clean cubic TaN(100) in a distorted geometry, surface Ta atom (bonded to 5 N, and to Cl of the adsorbate; 0.7 Å below the adsorbate-free surface's top heavy atom; one of 2 alike) beside intact adsorbed TiCl4, θ = 0.65 nm⁻² by RPBE ΔSCF on r2SCAN+rVV10 geometries (remark: its lab check passed, but had no case like this; the thin slab distorts; the surface is metastable, as it has a lower form; the slab is probably too thin, so it may be 0.4 eV off) → Ta 4f7/2 core-level shift with respect to the substrate line 0.03 eV